AuTi3 (#123), +1% biaxial strain parallel to (001)
functional: r²SCAN
near-Fermi-level density of states (DOS, window half-width ≈ 0.2 eV): 0.967 states/eV per atom
Fermi velocity averaged over the Fermi surface: 2.149 10⁵ m/s
energy relative to the unstrained structure: 1.021 meV per atom
avg. in-plane stress (+ = tension): 0.809 GPa

TiAg2CdS4 (#82)
functional: PBEsol
calculated electronic band gap: 0.9 eV